Calculated properties

hybrid DFT (HSE06) predicts that CaRuCoSi2 (I-4m2, no. 119) (remark: doubtful: it includes the strain energy of another functional's geometry) has an E_form of -0.6 eV atom⁻¹. hybrid DFT (HSE06) gives N_O in SrRuOsO6 (P312, no. 149) (16.7% N substitution) (remark: doubtful) a calculated maximum gap around the Fermi energy of 1.083 eV and a calculated E_gap (HOMO-LUMO) of 1.083 eV. optB88-vdW predicts that Sb_Nb in cubic perovskite BaNbO3 (sublattice concentration 1/8) (remark: doubtful: the k-mesh, or the interpolation on it, may be too coarse) has an electronic density of states near the Fermi level (within about 0.4 eV) of 0.323 states/eV per atom. r2SCAN+D3(BJ)-ATM predicts that Mg2ZnN2 (100) (C2/m, no. 12) (t_film = 18.5 Å) has an ionization energy of 4.5 eV. DFT (r2SCAN) predicts that neutral V_Sc (site 1 of 2) in Sc6Ge2PTe3 (C2/m, no. 12) (36-atom supercell, referenced to the pure elements) has a formation enthalpy of 3.6 eV. BEEF-vdW gives Sb_Co in Co3Si (P63/mmc, no. 194) (sublattice concentration 1/18) a substitution energy E_sub of 1.9 eV. DFT (r2SCAN) gives Sn3Ge4 (C2/m, no. 12) an E_form of 0.0 eV atom⁻¹. rev-vdW-DF2 predicts that a neutral Sr vacancy in Ba8Sr6Ir (R-3) (30-atom cell, from the pure elements) (remark: doubtful: it includes the strain energy of another functional's geometry) has a formation enthalpy of 1.0 eV. HISS predicts that YbVO4 (110) (I41/amd, no. 141) (t_film = 4.9 Å) has an electron affinity (EA) of 4.4 eV. HSEsol predicts that neutral Mg_Ba in BaSrMg2Si2 (P4mm, no. 99) (24-site supercell) has an electronic density of states near the Fermi level (within about 0.4 eV) of 0.087 states/eV per atom. HSEsol gives Sn2GeSiO8 (010) (Imm2, no. 44) (t_film = 9.7 Å) an electron affinity (EA) of 5.6 eV. hybrid DFT (HSE06) gives MgCd4O5 (100) (I-4, no. 82) (t_film = 15.7 Å) an ionization energy of 6.3 eV. r2SCAN+D3(BJ) gives a sheet of LaFAt2 (R3m) (3 layers) an energy of cleavage of 0.2 J/m^2. hybrid DFT (HSE06) predicts that a slab model of the (11-20) surface of SrAgCu (t ≈ 11 Å, outermost Ag atoms replaced with Au) has a calculated electronic band gap of 0.0 eV. r2SCAN+SOC predicts that CdSn3Se4 (10-10) (R-3m, no. 166) (t_film = 6.0 Å) (remark: doubtful: it includes the strain energy of another functional's geometry) has a surface formation energy of 0.3 J/m^2. BEEF-vdW predicts that AlSiP (Cm, no. 8) has an atomic volume of 21 A^3/atom.